First-principles data

[transition-state theory on HSE06-D3(BJ)//r2SCAN+rVV10] amorphous SiO2 with 4.1 OH per nm², carrying the product of O-H* + CoCp2 → O-Co(C5H5)* + CpH, reaction Co(C5H5)* + H2 → CoH* + CpH, 1.45 nm² cell, gas at 10 Pa (remark: not checked against measurements; a spin crossing wasn't calculated; one patch of a glass that a learned potential made; the precursor's own reaction is doubtful; the product can fall back, so it assumes a further step that takes 1 s; the slab has a lower form): log10 of the site-normalised net rate (s⁻¹) at 150 °C, parallel reactions not considered = -15.2, log10 of the site-normalised net rate (s⁻¹) at 250 °C, parallel reactions not considered = -10.9, log10 of the site-normalised net rate (s⁻¹) at 350 °C, parallel reactions not considered = -8.0, log10 of the site-normalised net rate (s⁻¹) at 450 °C, parallel reactions not considered = -6.1
[transition-state theory on rev-vdW-DF2//r2SCAN+rVV10] bare TiN(100) slab, reaction EtI → C2H4I* + H* (by C-H scission, with the H going to the surface's N; EtI = iodoethane), 10 Pa gas pressure, 1.16 nm² cell (remark: this method missed its lab check on sticking probabilities; a lower path may exist; the product can fall back, so it assumes a further step that takes 1 s; with estimated vibrations): log10 of the site-normalised net rate (s⁻¹) at 150 °C, parallel reactions not considered = -16.7, log10 of the site-normalised net rate (s⁻¹) at 250 °C, parallel reactions not considered = -16.0, log10 of the site-normalised net rate (s⁻¹) at 350 °C, parallel reactions not considered = -15.4, log10 of the site-normalised net rate (s⁻¹) at 450 °C, parallel reactions not considered = -15.0
[transition-state theory on optB88-vdW//r2SCAN+rVV10] bare cubic TaN(100), distorted, reaction [C5H4N]* + MoCl5 → Cl* + [C5H4N]MoCl4* at a full inhibitor layer of pyridine (bound by pyridine → C5H4N* + ½ H2; 5.2 per nm²), 10 Pa gas pressure, 1.54 nm² cell (remark: not checked against measurements; a structure isn't fully relaxed; each molecule is taken to wait as the bound ion; from a constrained structure, not a true saddle; the adsorbed precursor is ionized, so this holds only at about one per cell; the final products' energy is unknown; the ideal slab's distortion is peculiar to this cell; the reference layer relaxed to a lower form; with estimated vibrations): log10 of the site-normalised net rate (s⁻¹) at 250 °C, parallel reactions not considered = -39.7, log10 of the site-normalised net rate (s⁻¹) at 400 °C, parallel reactions not considered = -28.5, log10 of the site-normalised net rate (s⁻¹) at 550 °C, parallel reactions not considered = -21.5
[transition-state theory on optB88-vdW//r2SCAN+rVV10] bare Mo(110), reaction MoF6 → MoF4* + F* + F* at a full inhibitor layer of pyridine (bound by pyridine → C5H4N* + ½ H2; 4.6 per nm²), 1.54 nm² cell, gas at 10 Pa (remark: not checked against measurements; each molecule is taken to wait as the bound ion; from a constrained structure, not a true saddle; the adsorbed precursor is ionized, so this holds only at about one per cell; the inhibitors move aside, over an unknown barrier; the product can fall back, so it assumes a further step that takes 1 s; the top may be a constrained point on the way into the layer; with estimated vibrations): log10 of the site-normalised net rate (s⁻¹) at 250 °C, parallel reactions not considered = -4.5, log10 of the site-normalised net rate (s⁻¹) at 400 °C, parallel reactions not considered = -3.7, log10 of the site-normalised net rate (s⁻¹) at 550 °C, parallel reactions not considered = -3.2